Calculated properties

Task: estimate the BLYP+D3(BJ) result for Cd₅S₂SeTe₂ (space group #8).
Answer: calculated smallest direct gap 0.528 eV